DFT results

zirconium monofluoride (R3̄m, No. 166) | r2SCAN+rVV10 | exfoliation energy 20.0 meV Å⁻² | energy cost per atom of exfoliating a layer 46 meV atom⁻¹ | interlayer binding energy for an energetically more favourable stacking 26.5 meV Å⁻² | monolayer density of states at the Fermi level 0.25 per eV per atom | single-layer band overlap 0.33 eV
AgLa₃S₇Si (P6₃, No. 173), S monovacancy, crystallographic site 6c, frac. coords. [0.12, 0.59, 0.77] | r2SCAN with HSE06 band edges (remark: further charges may be stable) | E(2+/0) - E_VBM 1.57 eV | E_CBM - E(2+/0) 1.23 eV
Rh₀.₅₀₈Ni₀.₄₉₂ (Fm3̄m, No. 225), statistically disordered mixed crystal | r2SCAN meta-GGA | mean magnitude of m_s(Rh) inside atomic spheres 0.64 μB | mean magnitude of m_s(Ni) inside atomic spheres 0.95 μB
alpha-magnesium orthogermanate, Ge monovacancy, at the allowed chemical potentials that minimize its formation energy | r2SCAN with HSE06 band edges (remark: further charges may be stable) | charge-state -4 formation energy (E_F at the VB maximum) 20.36 eV
Dy3Ni6Al2 (Im-3m), neutral Al vacancy, Al-rich | r2SCAN meta-GGA | defect formation energy (no ionic relaxation) 2.70 eV | change in total magnetization ΔM (4f moments not counted) 0.0 μB
CsSO3F (P21/c), (010) surface, ending in half a plane of O over S, Cs, OF, OF, Cs, S and 4 O, from the bulk band edges | HSE06 hybrid DFT | ionization potential 8.51 eV
Ca5Se4S (Immm), (001) surface, ending in half a plane of CaS over CaSe, from the bulk band edges | HSE06 hybrid DFT | ionization potential 4.95 eV
As₂CaGa₂ (P6₃/mmc, No. 194), Se-on-As substitution, at the allowed chemical potentials that minimize its formation energy | r2SCAN with HSE06 band edges | charge-state +1 formation energy (E_F at the VB maximum) 1.65 eV
BiSiTe3 (P-31m), F on Te's site, in the growth that favours it most | r2SCAN+rVV10 with HSE06 band edges (remark: further charges may be stable) | formation energy with the Fermi level at midgap 1.34 eV
Ba3MgNb2O9 (P-3m1), (0001) surface, ending in half a plane of Mg over BaO3, from the bulk band edges | HSE06 hybrid DFT | ionization potential 4.79 eV
3C-SiC (F-43m), Mg on Si's site | HSE06 hybrid DFT | ZPL of the conduction-band-to-defect transition (initial charge state -1) 0.95 eV | lattice relaxation energy for electron capture by the -1 charge state 0.37 eV | mean energy of the phonons coupled to electron capture by a center of charge -1 83 meV | lower bound on the electron–phonon coupling strength (Huang–Rhys S) for electron capture at defect charge -1 4.4 | classical barrier for nonradiative electron capture in the -1 charge state 0.23 eV | emission maximum assuming radiative electron capture by a center of charge -1 0.58 eV
gallium antimonide, interstitial H | HSE06 hybrid DFT | total magnetization for charge state q = +1 0 μB